When GaSb, doped with 10^18.5 cm⁻³ Zn, grown at 400 °C with anion share 0.67 is calculated with VASP (PBEsol with hybrid band edges), the log₁₀(p/cm⁻³) is 18.50, the acceptor transition level relative to the VBM is 0.0107 eV, the log₁₀ of the concentration of compensating charges in cm⁻³ is 12.78 and the supersaturation in energy terms is -0.499 eV.
We ran VASP (PBEsol) on GeO2, doped with 10^15 cm⁻³ Al, grown at 950 °C with anion share 1 and 10^0 bar of hydrogen, annealed at 950 °C (remark: hydrogen from H2 or its compound with the anion, whichever gives it the lower chemical potential; an upper limit) and found that its log₁₀ of the concentration of compensating charges in cm⁻³ is 12.
We ran vdW-DF-cx on trigonal PbAcI in P$\bar{3}$m1, trigonal and found that its total magnetic moment per atom is 0.00 Bohr magnetons per atom.
We ran r2SCAN+rVV10 on orthorhombic Y$_2$Te$_2$S in Immm, orthorhombic and found that its atomic volume is 30.9 A^3/atom.